Computed values

Crystal	Space group	Case	Functional	Calculated E<sub>g</sub> [eV]
HfZrNbN<sub>3</sub>(11-20) surface	P3m1	4.8 Å thick	GGA-PBEsol	0.0
TaNbN<sub>2</sub>	-	(010) slab, ~12 Å thick, indexed on the ordered crystal's axes, outermost N replaced by P	LDA	0.0
Sr<sub>2</sub>ZrTiO<sub>6</sub>	I4/m	-	HSE06	4.1
Ga2InAsSb2	I-4m2	(100) surface, 5.5 Å film	PBE+D3	0.0